DFT results

an optimally tuned hybrid run on calcite-type scandium orthoborate (space group R-3c) finished: theoretical band gap = 7.68 eV
r2SCAN run on Ga2O4Pb (space group Ama2) finished: theoretical band gap = 4.00 eV
HSE06 run on AgAs2In3Se2 (space group P-4m2) finished: theoretical band gap = 0.49 eV
r2SCAN run on Pd2Au5 (space group C2/c) finished: theoretical band gap = 0.00 eV
HSE06 run on Bi6NpO12 (space group R-3) finished: theoretical band gap = 3.40 eV
r2SCANh run on H5Li2Pt2 (space group Imma) finished: theoretical band gap = 0.00 eV
r2SCAN run on orthorhombic distrontium silicide (space group Pnma) finished: theoretical band gap = 0.62 eV
HSE06 run on AlGaO4Zn (space group Imma) finished: theoretical band gap = 5.16 eV